DFT results

In6NP5 [Pmm2]
functional: PET-OMat-S (machine-learned potential)
elastic Debye temperature: 295.9 K

VCuAl2 [P4/mmm]
functional: DFT-PBEsol
elastic Debye temperature: 577.6 K